Simulation summary

With r2SCAN, we obtain for Rh7Ge [Cmmm] a net magnetization of 0.00 μB per atom.
Calculations on MgCdO2 [Pna21, no. 33] with r2SCANh yield a net magnetization of 0.00 μB per atom.
Calculations on Tl3AsSe3 [Cm, no. 8] with r2SCAN+rVV10 yield a net magnetization of 0.00 μB per atom.
With r2SCAN, we obtain for Zr3Co3Tl [Cmcm, no. 63] a net magnetization of 0.00 μB per atom.
Calculations on Ag2Mg2F7 [Fd-3m] with r2SCAN yield a net magnetization of 0.09 μB per atom.
Calculations on Ta2WRu [Fm-3m, no. 225] with r2SCAN yield a net magnetization of 0.00 μB per atom.
With r2SCAN+rVV10, we obtain for SbSe2 [P-3m1, no. 164] a net magnetization of 0.00 μB per atom.
Calculations on InAlSeS2 [Cmc21, no. 36] with r2SCAN yield a net magnetization of 0.00 μB per atom.
Calculations on Ag4SnSe4 [Cmcm] with r2SCAN+rVV10 yield a net magnetization of 0.00 μB per atom.
With r2SCAN, we obtain for SrCoAl4 [Pmma, no. 51] a net magnetization of 0.00 μB per atom.
With r2SCAN, we obtain for Sr2Ge [Fm-3m, no. 225] a net magnetization of 0.00 μB per atom.
With r2SCAN, we obtain for hP12-WB2 a net magnetization of 0.00 μB per atom.
With HSE06, we obtain for Li2Ti4O9 [P-3c1] a net magnetization of 0.00 μB per atom.
Calculations on PrFe4B4 [P42/n, no. 86] with r2SCAN (remark: 4f moments left out) yield a net magnetization of 0.00 μB per atom.
Calculations on Rb5GdMo4O16 [P2/m, no. 10] with r2SCAN+U (remark: the magnetic order is undecided) yield a net magnetization of 0.27 μB per atom.
With r2SCAN+rVV10, we obtain for Au3Tl2Te2 [I213, no. 199] a net magnetization of 0.00 μB per atom.
With r2SCAN, we obtain for Ho2PbC [P63/mmc] (remark: 4f moments left out) a net magnetization of 0.00 μB per atom.
With r2SCAN, we obtain for La2Ni3Rh [R-3m, no. 166] a net magnetization of 0.00 μB per atom.
Calculations on CaCr4C4 [I4/m, no. 87] with PBEsol yield a net magnetization of 0.00 μB per atom.
With r2SCAN+U, we obtain for Li2NiTi4O4(PO4)4 [P-1, no. 2] (remark: the magnetic order is undecided) a net magnetization of 0.06 μB per atom.
With r2SCANh, we obtain for Ti3GeO8 [C222] a net magnetization of 0.00 μB per atom.
With r2SCAN+rVV10, we obtain for MgSc4S7 [Cm, no. 8] a net magnetization of 0.00 μB per atom.
With r2SCAN+U, we obtain for Mg2CoV2O8 [Cmce] (remark: the magnetic order is undecided) a net magnetization of 0.23 μB per atom.
With r2SCAN, we obtain for C15 TaV2 [Fd-3m, no. 227] a net magnetization of 0.00 μB per atom.
Calculations on Zr2B3 [Cmcm] with r2SCAN yield a net magnetization of 0.00 μB per atom.
Calculations on Nb2Se [P4/nmm, no. 129] with r2SCAN+rVV10 yield a net magnetization of 0.00 μB per atom.
With r2SCAN+D4, we obtain for P [P63/mmc, no. 194] a net magnetization of 0.00 μB per atom.
With r2SCAN+U, we obtain for AlCrO3 [R-3, no. 148] a net magnetization of 0.00 μB per atom.
Calculations on V2SnC MAX phase with PBEsol yield a net magnetization of 0.00 μB per atom.
Calculations on Na2CuFeO4 [P2/m, no. 10] with HSE06 (remark: the magnetic order is undecided) yield a net magnetization of 0.52 μB per atom.
With r2SCAN+rVV10, we obtain for stannite Ag2CdGeSe4 a net magnetization of 0.00 μB per atom.
Calculations on ZnBe2S3 [Cc, no. 9] with r2SCAN yield a net magnetization of 0.00 μB per atom.